Simulation summary

* SnSeS [P2/m]: hybrid DFT (HSE06) (remark: doubtful: it includes the strain energy of another functional's geometry) ΔH_mix relative to SnS2 (P-3m1) and SnSe2 (P-3m1) 6.170 meV per atom
* Sn3Se5S [R3]: DFT (LDA) (remark: doubtful: it includes the strain energy of another functional's geometry) ΔH_mix relative to SnS2 (P-3m1) and SnSe2 (P-3m1) 2.783 meV per atom
* Sn3Se4S2 [P-1]: DFT (LDA) (remark: doubtful: it includes the strain energy of another functional's geometry) ΔH_mix relative to SnS2 (P-3m1) and SnSe2 (P-3m1) 2.719 meV per atom